Computed values

[rev-vdW-DF2] Ge₃Bi₂Te₆ [R3m], +0.8% (0001) biaxial strain: density of states within about 0.4 eV of the Fermi energy = 0.191 states/eV per atom, E_strain = 0.732 meV per atom, mean in-plane stress σ∥ (positive = tensile) = 0.529 GPa
[AM05] ZrNiSi₄ [P2/c]: density of states within about 0.4 eV of the Fermi energy = 0.433 states/eV per atom